First-principles data

Task: estimate the r2SCAN result for the BaAg2Sn2(0 0 1) surface [I4/mmm] (terminated by half a layer of Ba over Sn).
Answer: surface energy 0.84 J/m2

Q: What does r2SCAN give for the (010) surface of Y4C7 [P21/c] (ending in Y over Y and C)?
A: The surface energy is 1.89 J/m2.

Q: What does r2SCAN give for the enargite-type Cu3SbS4(0 1 0) surface (terminated by CuSbS over S)?
A: The surface energy is 0.30 J/m2.

Q: What does r2SCAN give for the LaNiBi(1 1 0) surface [F-43m] (terminated by LaNiBi over LaNiBi)?
A: The surface energy is 0.95 J/m2.

Task: estimate the r2SCAN result for the Eu2Ge(1 0 0) surface [Pnma] (terminated by Eu over Eu).
Answer: surface energy 0.80 J/m2

Q: What does r2SCAN give for the CaMoO4(1 1 0) surface [I41/amd] (terminated by 2 O over CaMo)?
A: The surface energy is 0.58 J/m2.

Q: What does r2SCAN give for the (001) surface of Au3SnP7 [P21/m] (ending in 3 Au over 3 P)?
A: The surface energy is 0.51 J/m2.

Task: estimate the r2SCAN+rVV10 result for the (001) surface of Nb3Se5Cl7 [P21/m] (ending in Se over Nb, 2 Cl, 2 Cl and Cl).
Answer: surface energy 0.18 J/m2

Task: estimate the r2SCAN result for the (0 0 1) face of K(H2SO4)(HSO4) [P21/c] (terminated by H over O (out of KO2), half a layer of S2O2, 2 O, H, O, H, O, O, S, KO (out of KO2) and H).
Answer: surface energy 0.15 J/m2

Q: What does r2SCAN give for the Ag2SiS3(1 1 0) surface [Cmc21] (terminated by 2 S over Si)?
A: The surface energy is 0.36 J/m2.

Q: What does r2SCAN+rVV10 give for the P2S7(1 0 0) surface [P21/c] (terminated by S over S, P, S, S and S)?
A: The surface energy is 0.19 J/m2.

Q: What does r2SCAN give for the (1 0 0) face of Y2VO4(PO4) [I-4m2] (terminated by O over O and Y2VO4P)?
A: The surface energy is 0.67 J/m2.